{"formula": "gallium mononitride", "case": "vacancy-germanium pair (VGa–GeGa), charge -1, spin 1/2, about Cs symmetry, nucleus: Ga with 4 N at 1.92 to 1.97 Å, 1.92 Å from the atom with the most spin", "xc": "r²SCAN on HSE06 geometries", "⁶⁹Ga nuclear quadrupole coupling eQV_zz/h [MHz]": 13.7, "integrated spin magnetization in the atom's Voronoi volume [electrons]": -0.006}
{"formula": "β-gallium sesquioxide", "case": "vacancy-nitrogen pair (VGa–NO), charge -1, spin 1/2, on the Ga site with 4 O at a mean 1.84 Å and the O site with 3 Ga at a mean 1.87 Å, about C1 symmetry, nucleus: Ga with 5 O at 1.92 to 2.01 Å and 1 N at 2.12 Å, part of the defect, 2.12 Å from the atom with the most spin", "xc": "DD-PBE0 on HSE06 geometries", "remark": "this charge is never the stable one", "⁶⁹Ga nuclear quadrupole coupling eQV_zz/h [MHz]": -21.7, "integrated spin magnetization in the atom's Voronoi volume [electrons]": -0.003}
{"formula": "InGaZnO4", "sg": "P2/m", "case": "Pt on Ga's site, Ga and Zn ordered in rows, charge 0, spin 1/2, about Cs symmetry, nucleus: Ga with 5 O at 1.88 to 2.14 Å, 5.46 Å from the atom with the most spin", "xc": "r²SCAN on HSE06 geometries", "⁶⁹Ga nuclear quadrupole coupling eQV_zz/h [MHz]": 6.73, "integrated spin magnetization in the atom's Voronoi volume [electrons]": 0.001}